Calculated properties

Compound, Functional, Remark, "Forward barrier Ea,fwd, referenced to the adsorbed reactant [eV]"
the reaction Ru(C2H5)Cl3* → Ru(C2H4)Cl3* + H* on Ru(0001), optB88-vdW//rev-vdW-DF2, the same calculation in rev-vdW-DF2 missed its lab check, 0.68
reaction Mo(N(CH3)2)2* → Mo(CH3NCH2)(N(CH3)2)* + H* on Mo(110), rev-vdW-DF2, this method missed its lab check, 0.82
cyclo[CH2CHCHCHCH2CHCHCH]* → cyclo[CCHCH2CHCHCHCH2CH]* + H* on Rh(111), RPBE//rev-vdW-DF2, -, 0.61